RuSi (Pm-3m), vacancy-assisted cadmium migration, on Ru's site, paired with a vacancy of Ru, rich limits set by the pure elements or spontaneous vacancies, ignoring other compounds by optB86b-vdW on r²SCAN geometries (remark: the same calculation in r2SCAN missed its lab check; may not be converged with the cell's size; diffusion in real samples may be far faster) → Q with thermal equilibrium vacancies (Ru-rich limit) 4.43 eV, Q with thermal equilibrium vacancies (Si-rich limit) 3.83 eV
non-crystalline In–Ga–Zn oxide with [In]:[Ga]:[Zn] = 5:1:6, O atom (bonded to 1 In and 3 Zn; 3.67 Å from the defect) (the lower in coupling of 2 such) at interstitial H (charge +1; as a hydroxyl; nearest metals Zn at 2.2 Å, In at 2.5 Å, Zn at 2.5 Å, In at 2.5 Å and In at 2.6 Å) by LAK on r²SCAN geometries (remark: such values missed their lab check; a learned potential made the glass) → ¹⁷O C_Q -2.04 MHz
MoO2Br2* → MoO2Br* + Br* on Mo(110) precovered with 10.7 CO/nm², 1.12 nm² cell by harmonic transition-state theory on r²SCAN+rVV10//rev-vdW-DF2 (remark: the same calculation in rev-vdW-DF2 missed its lab check on clean surfaces' barriers; it may split as it lands; the saddle has no imaginary mode on a rigid slab; may be too fast, as any rise to the separated fragments isn't counted) → log10(kf/s⁻¹) at 200 °C 3.1, log10(kf/s⁻¹) at 300 °C 4.6, log10(kf/s⁻¹) at 400 °C 5.7
hydroxylated α-cristobalite SiO2(101) (single silanols, 4.9 OH/nm²), O atom (in C2H6ClO3Si; bonded to 2 O) of the adsorbed product of the step O-SiMe2Cl* + O3 → O-SiMeCl(OOOMe)* (earlier: SiMe2Cl2 binds at O-H and loses Cl as HCl), coverage 0.61 per nm² by r²SCAN ΔSCF on r²SCAN+rVV10 geometries (remark: its lab check passed, but had no case like this; the product may have lower forms) → initial-state term of ΔEB(O 1s) relative to the substrate line 3.45 eV
reaction 8 Ti(CH3)Cl3(g) + SiCl4(g) + 4 H2(g) → TiSi(s) + 7 TiCl4(g) + 8 CH4(g) by RPBE//rev-vdW-DF2 (remark: this method missed its lab check, putting depositions too far uphill) → reaction energy (electronic) -8.84 eV, Gibbs reaction energy at 200 °C, all gases at 1 bar each -8.36 eV, Gibbs reaction energy at 300 °C, all gases at 1 bar each -8.41 eV, Gibbs reaction energy at 400 °C, all gases at 1 bar each -8.44 eV
bare TiN(100), C atom (in C4H12HfN2; bonded to 3 H and N; C-N 1.44 Å) of the adsorbed product of the step Hf(NMe2)3* → Hf(NMe2)2* + NMe2* (earlier: Hf(NMe2)4 dissociates at its bond to NMe2), coverage 0.86 per nm² by PBEsol ΔSCF on r²SCAN+rVV10 geometries (remark: its lab check passed, but had no case like this; the program warned about the relaxation's electronic state; the product may have lower forms; the hole is probably overscreened in this small cell) → C 1s BE (vs. EF, one-point calibration to experiment) 286.25 eV
oxidation of the Si-Si bond in the SiH(OSiH3)(SiH3)-SiH3 cluster (a model for the native oxide of silicon) by H2O2 in the presence of NH3 in aqueous medium, 3 further explicit waters, etchant at 1 mol/L, its parts already together, multistep oxidation by ωB97M-V/C-PCM//B3LYP-D4 (remark: this method missed its lab check; in ωB97M-V/SMD it lies below a neighboring minimum, so is no barrier from that side) → Gibbs free energy difference ΔG at 25 °C of transition state 1 (Si-O formation accompanied by H transfer) with respect to the sum of the isolated reactants 34.5 kJ/mol
amorphous In-Zn-O with In:Zn = 1:1, O atom (bonded to 2 In and 2 Zn; 3.88 Å from the defect) at an O vacancy (charge +2; the missing O was bonded to 2 In and 2 Zn; nearest metals Zn at 2.4 Å, In at 2.5 Å, Zn at 2.7 Å, In at 2.8 Å and Zn at 2.9 Å) by HSE06 on r²SCAN geometries (remark: such values missed their lab check; a learned potential made the glass) → ¹⁷O C_Q -3.13 MHz
the aqueous cleavage of the Si-O bond of SiF3-OSiH3 (a cluster model of SiO2) by HF2⁻, 2 further explicit waters, etchant at 1 mol/L, associative path by ωB97M-V/SMD//B3LYP-D4 (remark: this method missed its lab check) → ΔE_elec of TS4 (Si–O cleavage) vs. separated reactants -86.4 kJ/mol, product complex (PC) electronic energy relative to infinitely separated reactants -120.1 kJ/mol
InGaZnO4 (P2/m), vacancy-hydrogen pair (v_In–H_i), with its cations ordered, on the In site with 6 O neighbours at a mean 2.19 Å, net spin 2 μB at charge +2 and 1 μB at charge +1 by DD-r²SCAN + one-dimensional multiphonon theory with HSE06 coupling (remark: the same atoms are lower as another defect; one vibration describes it poorly; from an extrapolated curve; other routes probably dominate; such values missed their lab check badly, and real capture can be far faster) → hole trapping cross-section at 300 K, direct multiphonon mechanism, trap charge +1 before capture 3.5e-21 cm²
amorphous Ga-Zn-O with Ga:Zn = 1:1, O atom (bonded to 3 Zn at 1.90 to 1.95 Å), defect-free, quenched sample 5 by LAK on r²SCAN geometries (remark: such values missed their lab check; a learned potential made the glass) → ¹⁷O C_Q 2.48 MHz
rhombohedral perovskite LaAlO3, nitrogen-vacancy pair (N_O–v_O), charge -1 by r2SCAN meta-GGA (remark: such values missed their lab check) → O 1s binding-energy shift from the defect-free crystal in the initial-state approximation (average of 2 atoms 2.4 Å from the defect center) -0.05 eV, ΔEB(O 1s) w.r.t. perfect bulk (initial-state approx., 1 atom, 2.9 Å from defect center) -0.21 eV, ΔEB(O 1s) w.r.t. perfect bulk (initial-state approx., 1 atom, 3.0 Å from defect center) -0.06 eV, ΔEB(O 1s) w.r.t. perfect bulk (initial-state approx., 1 atom, 3.1 Å from defect center) 0.08 eV, initial-state O 1s core-level binding-energy shift relative to the perfect crystal (single atom 3.6 Å from the defect center, lower value of the 2 inequivalent sites at that distance) 0.00 eV, initial-state O 1s core-level binding energy shift relative to the pristine crystal for an atom 3.6 Å from the defect center (higher value of 2 inequivalent site types at that distance) 0.06 eV